The reaction O-[C3H9Si]* + Hf(NO3)4 → O-Hf(NO3)3* + [C3H9Si]NO3 at a full inhibitor layer of (dimethylamino)trimethylsilane (bound by SiMe3(NMe2) + H* → SiC3H9* + C2H7N; 2.5 per nm²) on amorphous HfO2 with 6.7 OH per nm² (1.19 nm² cell, gas at 10 Pa) was studied in transition-state theory on optB88-vdW//r2SCAN+rVV10 (remark: not checked against measurements; one patch of a glass that a learned potential made; with estimated vibrations), where its log10 of the surface reaction rate constant relative to the adsorbed state, k in s⁻¹, T = 250 °C equals -7.5.